First-principles data

1. Cs2IrAgH6 (P-3m1, trigonal): DFT (r2SCAN) mean electron effective mass 0.99 electron masses
2. RbPbPdF6 (Imma, orthorhombic): DFT (r2SCAN) mean electron effective mass 2.40 electron masses